Task: estimate the RPA@r2SCAN result for rutile-type PdF$_{2}$ (P4$_{2}$/mnm, #136) (relaxed from the Pnnm structure).
Answer: energy relative to the rutile phase 0.74 meV atom⁻¹